First-principles data

| Compound | Space group | Theory | Theoretical band gap [eV] |
|---|---|---|---|
| monoclinic Ta<sub>2</sub>Zr<sub>2</sub>Ge<sub>3</sub> | C2/m | DFT-PBEsol | 0.0 |